First-principles data

With ωB97M-V//ωB97X-D3(BJ), we obtain for gaseous ZrCp⁻ (triplet, anion of: (cyclopentadienyl)zirconium) (remark: spin-contaminated) an electronic energy of the quintet relative to the triplet of 0.37 eV.